Simulation summary

[DFT (PBE)] CuInSi [I4mm] (remark: doubtful: it includes the strain energy of another functional's geometry): energy of formation = 0.26 eV/atom
[DFT (PBE)] CuFeNdSi3 [P-6m2]: energy of formation = -0.39 eV/atom
[SevenNet-0 (machine-learned potential)] AgCu2In2Ni [P-6m2]: energy of formation = 0.09 eV/atom
[DFT (PBE)] AlFe2Mo [I4/mmm]: energy of formation = -0.20 eV/atom